Crystal & Symmetry & System & Functional & Remark & Result \\
\hline
adsorbed 1,5-COD layer on Pt(111) & - & 1.69 nm² cell, cod: 1,5-cyclooctadiene & r²SCAN+rVV10//rev-vdW-DF2 & not checked against measurements; a forced packing, past saturation & mean energy of adsorption per adsorbed species at 3.5 nm⁻² (more negative = stronger binding, zero = unbound) -1.82 eV; mean energy of adsorption per adsorbed species at 4.1 nm⁻² (more negative = stronger binding, zero = unbound) -1.16 eV \\
ruthenium & P6$_3$/mmc & (0001) cleavage with Ti replacing Ru atoms at the fracture plane, 3.95 Ti per nm² or 1 per 4 primitive cells of the plane, neutral cell, cut between atomic planes 2.13 Å apart & PBEsol on rescaled r²SCAN geometries & not checked against measurements & ideal work of separation to form two relaxed surfaces 5.94 J/m2 \\
hydroxylated monoclinic HfO2(-111), with 2.3 terminal OH and 2.3 bridging OH per nm² & - & C atom (bonded to 3 H and C) of intact adsorbed BuNH2, coverage 0.76 per nm² & HSE06 ΔSCF on r²SCAN+rVV10 geometries & its lab check passed, but had no case like this & C 1s core ionization energy (relative to the vacuum level of the surface with no adsorbate, calibrated using one experimental peak) 290.16 eV \\
gaseous MoClBr4 & - & name: tetrabromochloromolybdenum & binary-encounter-Bethe (BEB) theory on Hartree-Fock orbitals with an ωB97M-V threshold & not checked against measurements; its ionization threshold is unsure; Hartree-Fock's electronic state may differ from DFT's & σ$_{max}$ (total electron-impact ionization) 21.8 Å²; electron impact energy at maximum σ$_{ion}$ 66 eV \\